Q: What does PBEsol ΔSCF on r2SCAN+rVV10 geometries give for a Si atom (bonded to 3 C and Cl) of intact adsorbed SiMe3Cl on amorphous HfO2 with 6.7 OH per nm² (coverage 0.84 per nm²) (remark: not checked against measurements; one small patch, and a learned potential made the glass)?
A: The Si 2p3/2 core-level shift with respect to Si bound to 3 C and Cl in gaseous trimethylchlorosilane is -0.78 eV.

Task: estimate the PBEsol ΔSCF on r2SCAN+rVV10 geometries result for a Si atom (in C6H14NSi; bonded to N, and to 3 Ir of the surface) of reacted SiH3(NiPr2) (split into C6H14NSi (on Ir) and 3 × H (on Ir)) on bare Ir(111) (coverage 0.98 per nm²) (remark: not checked against measurements; other products may be lower).
Answer: ΔBE(Si 2p3/2) vs. Si bonded to 3 H and N in SiH$_{3}$(NiPr$_{2}$)(g) (adsorbate-free surface work function added) -0.90 eV

Task: estimate the HSE06 ΔSCF on r2SCAN+rVV10 geometries result for a Si atom (in C4H11O2Si; bonded to 2 O and C, and to O of the surface) of the adsorbed product of the step O-Si(nPr)(OMe)2* + H2O → O-Si(nPr)(OH)(OMe)* + MeOH (earlier: Si(nPr)(OMe)3 binds at O-H and loses OMe as MeOH) on (101)-oriented α-cristobalite SiO$_{2}$ with a single-silanol surface concentration of 4.9 × 10¹⁴ cm⁻² (0.61 nm⁻² coverage) (remark: not checked against measurements; the product may have lower forms).
Answer: core-level Si 2p3/2 binding-energy shift (relative to Si bonded to 3 O and C in gaseous Si(nPr)(OMe)3) 0.65 eV

Q: What does PBEsol ΔSCF on r2SCAN+rVV10 geometries give for a Si atom (in C2H6ClSi; bonded to 2 C and Cl, and to 2 Ru of the surface) of reacted SiMe2Cl2 (split into C2H6ClSi (on Ru) and Cl (on Ru)) on adsorbate-free Ru(0001) (0.99 nm⁻² coverage) (remark: not checked against measurements; other products may be lower)?
A: The core-level Si 2p3/2 binding-energy shift (relative to Si bonded to 2 C and 2 Cl in gaseous SiMe2Cl2, after adding the adsorbate-free surface's work function) is -2.61 eV.

Q: What does PBEsol ΔSCF on r2SCAN+rVV10 geometries give for a Si atom (in C2H8NSi; bonded to 2 H and N, and to O of the surface) of reacted SiH3(NMe2) (split into C2H8NSi (on Mo and O) and H (on Mo)) on (110) surface of molybdenum with a 2×1 superstructure of oxygen in threefold hollows at half-monolayer coverage (0.89 nm⁻² coverage) (remark: not checked against measurements; other products may be lower)?
A: The core-level Si 2p3/2 binding-energy shift (relative to Si bonded to 3 H and N in gaseous SiH3(NMe2), after adding the adsorbate-free surface's work function) is 0.14 eV.

Task: estimate the PBEsol ΔSCF on r2SCAN+rVV10 geometries result for a Si atom (in a molecule with no bond to the surface; bonded to 3 C and Cl) of intact adsorbed SiMe3Cl on non-crystalline Al$_{2}$O$_{3}$ carrying 7.2 OH per nm² of surface (0.90 nm⁻² coverage) (remark: not checked against measurements; one small patch, and a learned potential made the glass; the surface is metastable, as it has a lower form; at best metastable, as a reacted form is lower).
Answer: Si 2p3/2 core-level shift with respect to Si bound to 3 C and Cl in gaseous trimethylchlorosilane -0.86 eV

Task: estimate the r2SCAN ΔSCF on r2SCAN+rVV10 geometries result for a Si atom (bonded to 3 C and Cl) of intact adsorbed SiMe3Cl on bare (001) surface of C54-TiSi$_{2}$ (0.64 nm⁻² coverage) (remark: not checked against measurements; the thin slab distorts; the surface is metastable, as it has a lower form; at best metastable, as a reacted form is lower).
Answer: ΔBE(Si 2p3/2) vs. Si bonded to 3 C and Cl in Me3SiCl(g) after adding Φ of the adsorbate-free surface -0.99 eV, initial-state part of the Si 2p3/2 shift (relative to Si bonded to 3 C and Cl in gaseous SiMe3Cl, after adding the adsorbate-free surface's work function) 1.11 eV and final-state (screening) part of the Si 2p3/2 shift (relative to Si bonded to 3 C and Cl in gaseous SiMe3Cl, after adding the adsorbate-free surface's work function) -2.10 eV

Task: estimate the HSE06 ΔSCF on r2SCAN+rVV10 geometries result for a Si atom (bonded to H and 3 N) of intact adsorbed SiH(NMe2)3 on bare AlN(10-10) (coverage 1.08 per nm²) (remark: not checked against measurements; at best metastable, as a reacted form is lower).
Answer: core-level Si 2p3/2 binding-energy shift (relative to Si bonded to H and 3 N in gaseous SiH(NMe2)3) 1.45 eV